r2SCAN (on a learned potential's structures, which DFT didn't relax again where its forces were small, with any size correction from that potential's own relaxations) predicts that BaAc$_{2}$ZnO$_{5}$ (I4/mcm, tetragonal) (ion: Cu, by: interstitial, directions: 1) has a migration energy of interstitial copper of 1.28 eV.
r2SCAN (on a learned potential's structures, which DFT didn't relax again where its forces were small, with any size correction from that potential's own relaxations) gives rhombohedral yttrium oxyfluoride (R$\bar{3}$m, rhombohedral) (ion: Cu, by: interstitial, directions: 1) a migration energy of interstitial copper of 2.07 eV.
r2SCAN (on a learned potential's structures, which DFT didn't relax again where its forces were small, with any size correction from that potential's own relaxations) gives Sr$_{3}$YGaO$_{6}$ (R$\bar{3}$c, rhombohedral) (ion: Cu, by: interstitial, directions: 1) a migration energy of interstitial copper of 1.13 eV.
r2SCAN (on a learned potential's structures, which DFT didn't relax again where its forces were small, with any size correction from that potential's own relaxations) predicts that pyrochlore calcium pyrotantalate has a migration energy of interstitial copper of 1.89 eV.